First-principles data

Sc3Sb2N2 (R-3m)
functional: r2SCAN
heat of formation: -1.4 eV per atom

CsScHf3N5 (R3m)
functional: r²SCAN+rVV10
heat of formation: -1.8 eV per atom